| Crystal | Space group | Theory | Remark | Result |
|---|---|---|---|---|
| V3(P2O7)2 | P2_1/c | r²SCAN+U | the magnetic order is undecided | net magnetic moment 0.00 μB per atom |
| Ho10In3Bi3 | P-62m | r²SCAN+rVV10 | - | bulk modulus 66 GPa |